Simulation summary

r2SCAN+U run on Bi2NiMnO6 (P21/c), (010) surface, ending in O over O and Bi, from the bulk band edges finished: electron affinity = 4.60 eV